Calculated properties

formula; space group; theory; RPA-calculated energy of formation per atom of oxygen [eV]
CeLa₂O₅; Pbam; derived from the RPA on formation and cohesion (on PBEsol's orbitals); -5.70
rhombohedral barium metatitanate; R3m; derived from the RPA on formation and cohesion (on PBEsol's orbitals); -5.55
NbO₆ScSr₂; P2₁/c; derived from the RPA on formation and cohesion (on PBEsol's orbitals); -5.59
CaZrGeO5; P-1; derived from the RPA on formation and cohesion (on PBEsol's orbitals); -4.70
O₅Sr₃Ti; P4/mmm; derived from the RPA on formation and cohesion (on PBEsol's orbitals); -5.75
Ba₂O₉SrY₄; R3; derived from the RPA on formation and cohesion (on PBEsol's orbitals); -6.20
Ruddlesden-Popper Ba₂O₄Zr; -; derived from the RPA on formation and cohesion (on PBEsol's orbitals); -5.86
Ca₂LaNbO₆; P2₁; derived from the RPA on formation and cohesion (on PBEsol's orbitals); -5.46